Computed values

Formula & Space group & Theory & Result \\
\hline
Cu1 In4 Mg5 & P4/mmm, no. 123 & r²SCAN & imaginary part of the interband dielectric function at 3 eV 6.5; imaginary part of the interband dielectric function at 5 eV 1.4 \\
Ga3 Rh1 Sc3 Sn2 & P$\bar{6}$2m, no. 189 & r²SCAN & imaginary part of the interband dielectric function at 3 eV 20; imaginary part of the interband dielectric function at 5 eV 9.1 \\
Ba1 Ge2 Mn3 & P6$_3$/mmc, no. 194 & r²SCAN & imaginary part of the interband dielectric function at 0.5 eV 24; imaginary part of the interband dielectric function at 0.75 eV 17; imaginary part of the interband dielectric function at 1 eV 14; imaginary part of the interband dielectric function at 1.25 eV 18; imaginary part of the interband dielectric function at 1.5 eV 16; imaginary part of the interband dielectric function at 2 eV 10 \\
C3 Ga1 Ti2 Zr2 & P6$_3$/mmc, no. 194 & r²SCAN & imaginary part of the interband dielectric function at 0.5 eV 33; imaginary part of the interband dielectric function at 0.75 eV 31; imaginary part of the interband dielectric function at 1 eV 28; imaginary part of the interband dielectric function at 1.25 eV 25; imaginary part of the interband dielectric function at 1.5 eV 23; imaginary part of the interband dielectric function at 2 eV 17 \\
Ta2 V1 W1 & Fm$\bar{3}$m, no. 225 & r²SCAN & imaginary part of the interband dielectric function at 0.5 eV 66; imaginary part of the interband dielectric function at 0.75 eV 45; imaginary part of the interband dielectric function at 1 eV 64; imaginary part of the interband dielectric function at 1.25 eV 41; imaginary part of the interband dielectric function at 1.5 eV 23; imaginary part of the interband dielectric function at 2 eV 17 \\
Au4 K1 Na6 & P$\bar{6}$m2, no. 187 & r²SCAN & imaginary part of the interband dielectric function at 0.5 eV 50; imaginary part of the interband dielectric function at 0.75 eV 23; imaginary part of the interband dielectric function at 1 eV 19; imaginary part of the interband dielectric function at 1.25 eV 18; imaginary part of the interband dielectric function at 1.5 eV 9.5; imaginary part of the interband dielectric function at 2 eV 4.4 \\
Mg1 Pd4 Sc5 & P4/mmm, no. 123 & r²SCAN & imaginary part of the interband dielectric function at 0.5 eV 49; imaginary part of the interband dielectric function at 0.75 eV 24; imaginary part of the interband dielectric function at 1 eV 18; imaginary part of the interband dielectric function at 1.25 eV 11; imaginary part of the interband dielectric function at 1.5 eV 9.6; imaginary part of the interband dielectric function at 2 eV 7.5 \\
VCrCo & P4/nmm & r²SCAN & imaginary part of the interband dielectric function at 0.5 eV 54; imaginary part of the interband dielectric function at 0.75 eV 33; imaginary part of the interband dielectric function at 1 eV 26; imaginary part of the interband dielectric function at 1.25 eV 35; imaginary part of the interband dielectric function at 1.5 eV 39; imaginary part of the interband dielectric function at 2 eV 34 \\
As1 Ge2 Pd6 & P$\bar{6}$2m, no. 189 & r²SCAN & imaginary part of the interband dielectric function at 3 eV 11; imaginary part of the interband dielectric function at 5 eV 7.7 \\
Ag1 Cu5 Pd4 & P4/mmm, no. 123 & r²SCAN & imaginary part of the interband dielectric function at 3 eV 9.3; imaginary part of the interband dielectric function at 5 eV 5.4 \\
Ca2Cu2Al3 & C2/m & r²SCAN & imaginary part of the interband dielectric function at 0.5 eV 55; imaginary part of the interband dielectric function at 0.75 eV 27; imaginary part of the interband dielectric function at 1 eV 22; imaginary part of the interband dielectric function at 1.25 eV 21; imaginary part of the interband dielectric function at 1.5 eV 25; imaginary part of the interband dielectric function at 2 eV 18 \\
As1 C2 Si1 Ta4 & P$\bar{6}$m2, no. 187 & r²SCAN & imaginary part of the interband dielectric function at 0.5 eV 43; imaginary part of the interband dielectric function at 0.75 eV 27; imaginary part of the interband dielectric function at 1 eV 34; imaginary part of the interband dielectric function at 1.25 eV 34; imaginary part of the interband dielectric function at 1.5 eV 31; imaginary part of the interband dielectric function at 2 eV 27 \\
MgCuAl3 & Pnma & r²SCAN & imaginary part of the interband dielectric function at 0.5 eV 70; imaginary part of the interband dielectric function at 0.75 eV 65; imaginary part of the interband dielectric function at 1 eV 62; imaginary part of the interband dielectric function at 1.25 eV 62; imaginary part of the interband dielectric function at 1.5 eV 50; imaginary part of the interband dielectric function at 2 eV 41 \\
WRu5Si4 & P4/mmm & r²SCAN & imaginary part of the interband dielectric function at 3 eV 18; imaginary part of the interband dielectric function at 5 eV 11 \\
Ba4 O1 Sb1 Te1 & Cmcm, no. 63 & r2SCAN+rVV10 & imaginary part of the interband dielectric function at 0.5 eV 8.5; imaginary part of the interband dielectric function at 0.75 eV 10; imaginary part of the interband dielectric function at 1 eV 3.9; imaginary part of the interband dielectric function at 1.25 eV 1.4; imaginary part of the interband dielectric function at 1.5 eV 0.96; imaginary part of the interband dielectric function at 2 eV 1.6 \\
Rh2IrGe4 & C2/m & r²SCAN & imaginary part of the interband dielectric function at 3 eV 14; imaginary part of the interband dielectric function at 5 eV 12 \\